DFT results

Crystal; Space group; Case; Theory; Result
tetragonal ZnCu2GeTe4; I-42m; Co(Zn) center, on 1 of 4 sublattice sites; N12-SX; "total magnetization of the cell 3 μB; maximum atom-resolved spin moment 2.167 μB"
Rb2SnTe5; Fmmm; As substituting for Te (6-fold site), 1 in 20; PBEsol+SOC; "total magnetization of the cell 0.984 μB; maximum atom-resolved spin moment 0.211 μB; maximum absolute m_orb over all atomic sites 0.002 μB"